{"formula": "5-layer stack of MoS2 in AbA BcB CaC AbA CaC stacking", "case": "stacking listed bottom to top, anions in uppercase", "xc": "LDA", "remark": "not checked against measurements", "valence-band maximum (VBM) vs. vacuum above the slab [eV]": -5.394, "energy of the conduction band bottom with the top-side vacuum level set to zero [eV]": -4.637}
{"formula": "a parallel bilayer of MoSe2 in AbA BcB stacking", "case": "under a vertical pressure of 0.5 GPa, sites lettered from the bottom, anions in capitals", "xc": "r2SCAN+rVV10", "remark": "not checked against measurements", "Γ-point valence band edge referenced to the upper vacuum level [eV]": -5.359, "layer 1 contribution to the VBM (layers counted from the bottom) [%]": 47, "layer 2 contribution to the VBM (layers counted from the bottom) [%]": 53, "energy of the conduction band bottom at K with the top-side vacuum level set to zero [eV]": -4.058, "fraction of the CBM probability density in layer 1 from the bottom [%]": 100, "fraction of the CBM probability density in layer 2 from the bottom [%]": 0.00}
{"formula": "5-layer stack of WSe2 in AbA BcB CaC AbA CaC stacking", "case": "stacking listed bottom to top, anions in uppercase", "xc": "rev-vdW-DF2", "remark": "not checked against measurements", "valence-band maximum (VBM) vs. vacuum above the slab [eV]": -5.076, "energy of the conduction band bottom with the top-side vacuum level set to zero [eV]": -4.043}
{"formula": "4-monolayer-thick WS₂ film with AbA BcB CaC BcB stacking order", "case": "stacking listed bottom to top, anions in uppercase", "xc": "LDA", "remark": "not checked against measurements", "valence-band maximum (VBM) vs. vacuum above the slab [eV]": -5.265, "energy of the conduction band bottom with the top-side vacuum level set to zero [eV]": -4.269}
{"formula": "5-layer stack of BN in Ab Ca Bc Cb Ba stacking", "case": "stacking listed bottom to top, anions in uppercase", "xc": "rev-vdW-DF2 with spin-orbit coupling", "remark": "not checked against measurements", "valence band maximum with respect to the top-side vacuum level, at 0.93 of the Γ→K distance [eV]": -5.924, "layer 1 contribution to the VBM (layers counted from the bottom) [%]": 0.00, "layer 2 contribution to the VBM (layers counted from the bottom) [%]": 4, "layer 3 contribution to the VBM (layers counted from the bottom) [%]": 44, "layer 4 contribution to the VBM (layers counted from the bottom) [%]": 47, "layer 5 contribution to the VBM (layers counted from the bottom) [%]": 5}
{"formula": "MoS₂/WS₂/MoS₂ trilayer with AbA CaC AbA stacking", "case": "stacking sequence read from the bottom up, capital letters denote anions, lattice-matched by strain", "xc": "LDA", "remark": "not checked against measurements", "valence-band maximum (VBM) vs. vacuum above the slab [eV]": -5.472, "energy of the conduction band bottom with the top-side vacuum level set to zero [eV]": -4.459}
{"formula": "AbbA BccB-stacked parallel InSe bilayer", "case": "layers pressed together at 0.5 GPa, registry given from bottom to top, anions as capital letters", "xc": "optB86b-vdW", "remark": "not checked against measurements", "valence-band maximum (VBM) vs. vacuum above the slab [eV]": -5.787, "energy of the conduction band bottom with the top-side vacuum level set to zero [eV]": -4.794}